formula	system	method	remark	forward activation barrier from the adsorbed reactant [eV]	transition-state energy referenced to the vapour-phase reactant [eV]
dissociation of adsorbed 1,3-cyclohexadiene into adsorbed cyclo[CH2CHCHCHCHCH] and adsorbed H on Rh(100)	chd: 1,3-cyclohexadiene	r²SCAN+rVV10//rev-vdW-DF2	the same calculation in rev-vdW-DF2 missed its lab check	0.16	-2.96